Computed values

DFT-r2SCAN predicts that pyroxene SrCoGe2O6 has a max. atomic spin moment m_s of 2.662 Bohr magnetons.

MS0 predicts that a Se_S center (next to 6 Hf) in HfZrCS (P-6m2, #187) (1 in every 8 substituted) (remark: doubtful: it includes the strain energy of another functional's geometry) has a ΔE_sub of 0.8 eV.

DFT-HSE06 gives a Mo_Nb center in A15 Nb3Sn (1 in every 24 substituted) a D(E) averaged from about 0.4 eV below to about 0.4 eV above E_F of 0.883 states/eV per atom.

r²SCAN+D3(BJ)-ATM gives a Hf_Ta center in Mg3TaPd4 (P4/mmm, #123) (1 in every 4 substituted) (remark: doubtful: it includes the strain energy of another functional's geometry) a ΔE_sub of -0.7 eV.

WC predicts that a Cl_O center (4-fold site) in MgCuVO4 (Cmcm, #63) (1 in every 16 substituted) has a total spin magnetic moment of the cell of 1 Bohr magnetons and a max. atomic spin moment m_s of 0.847 Bohr magnetons.

DFT-r2SCAN gives a Zn_Mn center in Mn2IrN (P-6m2, #187) (1 in every 18 substituted) (remark: doubtful: the cells may be in different spin or electronic states, so their differences needn't come from the stated change) a unit cell dimension a of 2.756 Å, a c-axis lattice parameter of 6.812 Å, an average distance from the dopant site to its 3 nearest neighbors of 2.270 Å and an atomic volume change ΔΩ/Ω_0 of 11.54 %.

DFT-r2SCAN gives a Ga_Al center (4-fold site) in In4Al2N5As (Cm, #8) (1 in every 6 substituted) a D(E) averaged from about 0.4 eV below to about 0.4 eV above E_F of 0.062 states/eV per atom.

DFT-HSE06 predicts that MgHgCd6S4Se4 (Pm) has a calculated E_g of 1.6 eV.

DFT-PBEsol gives AgAu3Hg4Se4 (P-1) a ΔH_f of -0.1 eV atom⁻¹.

HSEsol gives a BeZnSn2As4(100) slab (I-42m, #121) (14.4 Å thick film) a calculated E_g (direct) of 0.294 eV.

DFT-PBEsol gives YCuOSe (P4/nmm) a cell volume per atom of 16 A^3/atom.

DFT-HSE06 gives a neutral O_i center in Sr2TiGaO6 (Fm-3m, #225) (30-atom simulation cell) (remark: doubtful: the average over energy may be far from the value at the Fermi level itself, and can even change the other way) a D(E) averaged from about 0.4 eV below to about 0.4 eV above E_F of 0.262 states/eV per atom.